Calculated properties

formula & symmetry & theory & remark & maximum zone-center phonon frequency (no LO-TO splitting) [cm-1] \\
\hline
Lu2ZrH2O4 & I4/mmm & DFT (r2SCAN) & without LO-TO splitting & 1135 \\